Calculated properties

At the DFT (PBEsol) level, the band of the O-H stretch of weakly hydrogen-bonded OH bonded to two Al (the higher in wavenumber of 2 such; one mode per cell) at the reacting site after the step O-H* + SiMe2(NMe2)2 → O-SiMe2(NMe2)* + HNMe2 on hydroxyl-terminated α-Al2O3(0001) (15.3 μ-OH/nm²) (computational cell 1.4 nm² in area) (remark: the product may have lower forms) shows a bond length averaged over the stretching bonds of 0.967 angstrom.
According to LAK with a full core hole on r2SCAN geometries, an O atom (neighbours Ga at 1.83 Å (which has 4 O), In at 2.05 Å (5 O), In at 2.19 Å (6 O); 2.9 Å from the defect) at an O vacancy (charge 0; the missing O was bonded to 3 In; nearest metals In at 1.7 Å, In at 1.9 Å, In at 2.6 Å, Ga at 3.4 Å and Ga at 3.5 Å) in a-In-Ga-O (cation ratio In:Ga = 1:1) (spectral broadening 1 eV, measured ZnO peak used as the energy calibration standard) (remark: such values missed their lab check; a learned potential made the glass) has an O K-edge onset energy (σ = 0.25 Mb) of 531.28 eV, a center of gravity of the O K-edge absorption from 528 to 548 eV of 538.68 eV, an O K-edge XANES peak energy (peak 1 of 4) of 533.8 eV, an E_peak (O K-edge XAS, 2nd of 4 peaks) of 536.5 eV, a position of the 3rd of 4 oxygen K-edge X-ray absorption peaks of 538.2 eV and an O K-edge XANES peak energy (peak 4 of 4) of 544.7 eV.
According to r2SCAN+rVV10 on rescaled rev-vdW-DF2 geometries, outward C diffusion at CoAl(110) (Al/Co termination) (1.5 C nm⁻², initial state: lowest-energy site 2.15–4.3 Å deep, final state: lowest-energy site ≤ 2.15 Å deep) (remark: not checked against measurements; the slab may have a lower magnetic state; a whole plane shifted sideways, so it may depend on the slab's size) has an overall activation energy (no ZPE) of 0.75 eV.
At the r2SCAN molecular dynamics level, the recoil ejection of F from the surface of rearranged form of amorphous SiO2 with OH, then modified (added HF: 0.7 per nm²) (F atom 1.47 Å below the topmost atom, with 1 F-Si bond to the surface, 9.178 eV recoil along the outward surface normal, 1.45 nm² cell, 0 K, single trajectory) (remark: a learned potential made the glass) shows a force on F at 5.75 fs (positive back toward the surface) of 4.29 eV/Å, a force on F at 12.3 fs (positive back toward the surface) of 3.90 eV/Å, a force on F at 18.69 fs (positive back toward the surface) of 3.06 eV/Å, a force on F at 27.52 fs (positive back toward the surface) of 1.67 eV/Å, a force on F at 38.02 fs (positive back toward the surface) of 0.79 eV/Å and a force on F at 50.02 fs (positive back toward the surface) of 0.40 eV/Å.
At the r2SCAN+rVV10 level, WF6 adsorbed on monolayer WSe2 (freestanding) (0.66 intact molecules per nm²) (remark: the gap nearly closes, so it's sensitive to the cell and method) shows a net QTAIM charge of the adsorbate of -0.06 e and a shift in the local vacuum level above the surface upon adsorption of 0.03 eV.
According to PBE0-D3(BJ), gaseous Co(MeCp)2 (remark: a ground state's spin is unsure) has a smallest Co-C interatomic distance, central atom to ligand of 2.079 angstrom, a longest Co-C bond length, centre to ligand of 2.129 angstrom, an intrinsic atomic orbital (IAO) charge of the central Co atom of 0.92 e and an atoms-in-molecules (AIM) charge of the central Co atom of 0.74 e.
According to PBE0-D3(BJ)/SMD//B3LYP-D4 with no outer waters, the aqueous equilibrium [Cu(H2O)6]²⁺ + C4H4O4²⁻ ⇌ [Cu(C4H4O4)(H2O)5] + H2O (ligand, in any protonation state: succinate) (remark: the same calculation in ωB97M-V/SMD missed its lab check; the method's mean absolute error on like measurements is 8.8 log units) has a log₁₀ K_bind (25 °C) of 16.0.
According to PBE0-D3(BJ)//ωB97X-D3(BJ), the gas-phase dissociation GeMe2Et → GeMeEt + CH3 (remark: not checked against measurements) has a bond strength (BDE, 0 K) of 2.13 eV.
According to DFT (r2SCAN), an O atom (bonded to 3 In; 3.39 Å from the defect) at an O vacancy (charge 0; the missing O was bonded to 3 In; nearest metals In at 1.8 Å, In at 1.9 Å, In at 2.3 Å, Ga at 3.2 Å and Zn at 3.6 Å) in InGaZnO4 (amorphous, low density, 4.75 g/cm³) (remark: not checked against measurements; a learned potential made the glass; with the core hole its sign may differ) has an O 1s XPS binding energy shift (initial-state approximation) referenced to the mean of all O sites in the defect-free film of 0.01 eV and an initial-state ΔBE(O 1s) vs. the same atom without the defect of 0.14 eV.
According to hybrid DFT (HSE06), Y replacing Al near the interface of an amorphous Al2O3 layer on amorphous In3GaZn2O8 (0.5 Å into the amorphous In3GaZn2O8 from interface 1, at a site bonded to 5 O, Fermi level at the VBM of amorphous In3GaZn2O8, against hcp Y and fcc Al) (remark: one site in one model; a hybrid's energy for a metal is a doubtful reference; not checked against measurements) has a defect formation energy in charge state 0 of -0.53 eV.
At the DFT (r2SCAN) level, Ga-doped tetragonal (P42/nmc) ZrO2 with Ga on 6.25% of cation sites and compensating vacancies on 1.56% of O sites (fully relaxed Zr30Ga2O63 supercell, one special quasi-random structure) (remark: not checked against measurements) shows a shortest lattice parameter of the pseudocubic cell of 5.081 angstrom, an intermediate pseudocubic lattice parameter of 5.081 angstrom and a longest pseudocubic lattice constant of 5.216 angstrom.
According to ωB97M(2) with measured sublimation enthalpies, the reaction MoH2Cp2(g) + 20/3 O3(g) → Mo(s) + 10 CO2(g) + 6 H2(g) (remark: the same calculation in ωB97M-V missed its lab check) has a ΔH_298K for the reaction of -54.96 eV.
According to RPBE, NH3(ads) on clean Cu(100) (0.99 intact molecules per nm²) (remark: the same calculation in r2SCAN+rVV10 missed its lab check) has an E_slab+ads − E_slab − E_ads,free of -0.36 eV.
According to r2SCAN+rVV10, polar orthorhombic (Pca21) Hf0.5Zr0.5O2 with Mn on 3.12% of the cation sites and compensating vacancies on 1.56% of the O sites (zero external stress, one special quasi-random Zr16Hf15MnO63 cell, domain-wall-free switching with interchange of the spacer and polar layers) (remark: not checked against measurements) has an energy of the switched state referenced to the as-built state, dopants staying on the same sites of 16.2 meV per formula unit and a ferroelectric polarization Ps along c, half of the total reversal 2P_s of 50.9 μC/cm².
According to HISS, dangling bond on a silicon atom with two nitrogen and one oxygen nearest neighbors, in the vicinity of the Si4O5N2/Si(001) interface (1.9 Å into the amorphous Si4O5N2 from interface 1, total charge 0, reaction: Si• + HF → Si-F + H) (remark: one path at one site in one model; the bonds that change differ from those named; the released atom ends up bonded, not free; may include a change elsewhere in the stack; not checked against measurements) has an ETS − EIS of 1.18 eV.
At the ωB97M-V/SMD//B3LYP-D4 level, the aqueous cleavage of the Si-Cl bond of SiCl2(OH)-Cl by F⁻ (3 further explicit waters, etchant at 1 mol/L, associative path) (remark: this method missed its lab check) shows a G_rel of the reactant complex (RC) at 25 °C, with the infinitely separated reactants set to zero of 7.1 kJ mol⁻¹, a G_rel of the 1st TS (forming Si–F bond, 25 °C, zero at separated reactants) of 34.2 kJ mol⁻¹, a relative Gibbs energy of the intermediate adduct (25 °C, separated reactants taken as zero) of -34.6 kJ mol⁻¹, a G_rel(TS2) at 25 °C (Si–Cl bond rupture, isolated reactants = 0) of -32.1 kJ mol⁻¹ and a Gibbs energy ΔG of the post-reactive complex relative to the reactants at infinite separation (25 °C) of -61.6 kJ mol⁻¹.
At the LAK on r2SCAN geometries level, an O atom (bonded to 2 In and 2 Ga; to 1 In and 2 Ga without the defect; 3.84 Å from the defect) at interstitial H (charge -1; as a hydroxyl; nearest metals In at 2.5 Å, In at 2.7 Å, Zn at 2.8 Å, Zn at 2.8 Å and In at 2.9 Å) in amorphous In-Ga-Zn-O (In:Ga:Zn = 2:1:1) (remark: such values missed their lab check; a learned potential made the glass; the structure isn't a minimum in HSE06; metals trap two of the electrons, and in HSE06 such forms are almost never as stable as charge +1; includes a lasting rearrangement of the glass) shows a ¹⁷O NMR quadrupolar coupling parameter C_Q of 2.38 MHz.
At the r2SCAN+rVV10 level, the reaction Sn* + Hhfac(g) → Sn(hfac)* + H* (on O) at a top Sn atom (originally bonded to 5 O) on SnO2 (rutile, P4₂/mnm, clean (110) surface) (periodic surface cell, 1.29 nm² in area) (remark: not checked against measurements; sensitive to the slab's thickness) shows a ligand-uptake reaction energy of -3.24 eV.
According to HSE06 on r2SCAN geometries, an O atom (bonded to 2 In, 1 Ga and 1 Zn; 2.19 Å from the defect) at interstitial H (charge +1; as a hydroxyl; nearest metals Zn at 2.3 Å, In at 2.4 Å, In at 2.5 Å, Zn at 2.6 Å and In at 3.0 Å) in amorphous In-Ga-Zn-O (In:Ga:Zn = 5:1:6) (remark: such values missed their lab check; a learned potential made the glass) has a ¹⁷O NMR quadrupolar coupling parameter C_Q of -2.79 MHz.
At the scalar-relativistic r2SCAN level, an isolated pair of neutral Ni and Sn atoms (lowest electronic state found, positive if the Sn end is positive) shows a permanent dipole moment (PDM) at R = 2.2 Å of -0.47 D.
At the r2SCAN+rVV10 level, initially bare wurtzite ZnO(10-10), after replacing 4.5 O per nm² by S (1.34 nm² cell) (remark: from a provisional projection) shows a baseline mean ICOHP per surviving Zn–O back bond, prior to modification, surface Zn that goes on to bond 1 added S of -2.08 eV and a bond-averaged ICOHP for intact back bonds from surface Zn with 1 added S to neighboring O, after modification of -2.04 eV.
At the r2SCAN+rVV10 on r2SCAN geometries level, a-SiOₓ with x = 1.5 and one extra Zn atom (average of the lowest-energy sites of the cells) (remark: not checked against measurements; the glass is a bond-switching model) shows a (2+/0) CTL above the VBM of 0.40 eV.
At the PBEsol ΔSCF on r2SCAN+rVV10 geometries level, a surface Co atom (bonded to 7 Si, and to Mo of the adsorbate; 0.5 Å below the adsorbate-free surface's top heavy atom) beside intact adsorbed MoO2Cl2 on CoSi2(111) (bare, Si-Co-Si termination) (areal coverage of 0.91 per square nanometer) (remark: its lab check passed, but had no case like this; partly dissociated, with a bond stretched by over 18%; its calibration, in a metal, may not carry over) shows a Co 2p3/2 core-electron binding energy (CEBE) from EF on a scale anchored to one measured line of 778.49 eV.
At the scalar-relativistic PBE0 level, a neutral N atom interacting with a neutral Ti atom in vacuum (head-on approach along the lowest potential curve found, at the stated c.m. energy) (remark: not checked against measurements) shows an apsis of the collision at 1 eV of 1.191 angstrom, an apsis of the collision at 3 eV of 1.150 angstrom, an apsis of the collision at 10 eV of 1.051 angstrom, an apsis of the collision at 30 eV of 0.908 angstrom, an apsis of the collision at 100 eV of 0.722 angstrom and an apsis of the collision at 300 eV of 0.542 angstrom.
According to harmonic transition-state theory on RPBE//rev-vdW-DF2, CHCC(ads) → CH(ads) + C2(ads) on mixed-terminated (Al/Rh) RhAl(110) has a lg(k_fwd/s⁻¹) at 200 °C of -0.8, a lg(k_fwd/s⁻¹) at 300 °C of 1.6, a lg(k_fwd/s⁻¹) at 400 °C of 3.3 and a lg(k_rev/s⁻¹) at 300 °C, site-normalised, unit coverages of 3.9.
At the PBE0-D3(BJ)//ωB97X-D3(BJ) level, the gas-phase ion-pair formation e⁻ + GeF3Cl → GeF3⁺ + Cl⁻ + e⁻ (remark: not checked against measurements) shows a thermochemical reaction threshold ΔE(0 K) of 10.56 eV.
According to hybrid DFT (HSE06), the hydrogen-hydrogen pair (H(i)–H(i)) in beta-Si3N4 (P6_3/m, No. 176) (lowest-energy configuration for each charge state) (remark: the pair may not be bound; not checked against measurements) has a ΔE^f (q = +2, EF = Ev, hydrostatic, ΔV/V0 = -1.5%) of 111 meV, a ΔE^f (q = +2, EF = Ev, hydrostatic, ΔV/V0 = +1.5%) of -113 meV, a formation energy at -2% (001) biaxial strain relative to the unstrained crystal, charge state +2, Fermi level at the valence band maximum of 303 meV, a formation energy at +2% (001) biaxial strain relative to the unstrained crystal, charge state +2, Fermi level at the valence band maximum of -356 meV, a formation enthalpy change of the defect in charge state +2 with uniaxial loading along [100] to -1% strain, preferred orientation, Fermi energy at the valence-band edge of 50 meV and a formation enthalpy change of the defect in charge state +2 with uniaxial loading along [100] to +1% strain, preferred orientation, Fermi energy at the valence-band edge of -47 meV.
According to hybrid DFT (HSE06), In on Si's site in diamond cubic Si (Fd-3m) (charge 0, spin 1/2, about Cs symmetry, nucleus: In with 4 Si at 2.52 to 2.60 Å, part of the defect, 2.6 Å from the atom with the most spin) (remark: the cell is far too small for this state; the isotropic part lacks core polarization) has a Fermi contact hyperfine parameter a of ¹¹⁵In of -98.8 MHz and a ¹¹⁵In anisotropic HF coupling A_aniso (A∥ = A_iso + 2A_aniso) of 50.0 MHz.
According to rev-vdW-DF2//r2SCAN+rVV10, an inhibitor layer of imidazole (bound by imidazole + OH* → C3H3N2* + H2O) on a-HfO2 with an OH site density of 6.7 sites/nm² (1.19 nm² of surface per supercell) (remark: r2SCAN+rVV10 missed its lab check on layers' densities and losses; one patch of a glass that a learned potential made; the full layer is unfavourable at 200 °C and 100 Pa) has a number of molecules per unit area at saturation (until sites run out or further molecules gain over 0.5 eV less than the first) of 3.3 molecules per nm².
At the r2SCAN+rVV10 level, Ir_3 cluster on 1L-MoSe2 (most stable cluster geometry obtained, surface reaction not included) (remark: this method missed its lab check) shows a formation energy per metal atom (reference: bulk metal) of 3.61 eV and a per-atom atomization energy of the supported cluster, to free atoms and the bare surface of 3.97 eV.
At the DFT (r2SCAN) level, H(i) migration in CuAl2 (I4/mcm, No. 140) (at the highest-energy transition state for diffusion along [001], H coordinated by 4 Al) shows an energy ħω of the lower of the two H modes transverse to the diffusion path (frozen lattice) of 123 meV and a ħω of H (stiffer of two modes perpendicular to the path, fixed host) of 123 meV.
According to scalar-relativistic r2SCAN, a neutral N atom interacting with a neutral Lu atom in vacuum (lowest electronic state found, classical scattering, repulsive part of the potential, N projectile on a stationary Lu target, lab-frame energy) (remark: not checked against measurements) has a Sn(E = 108 eV) of 38.4 eV Å², a Sn(E = 324 eV) of 72.0 eV Å², a Sn(E = 1080 eV) of 124 eV Å² and a Sn(E = 3240 eV) of 177 eV Å².